First-principles data

HgInPSe (R3m) by r2SCAN meta-GGA → atomic volume 27 Å³/atom
Zr3TiN4 (R-3m), (01-18) slab by RPBE (remark: on (01−18), O next to Zr, H to N and Zr) → DFT-RPBE H2O dissociation barrier relative to the adsorbed molecule 0.22 eV, E_TS for H2O dissociation in RPBE -0.15 eV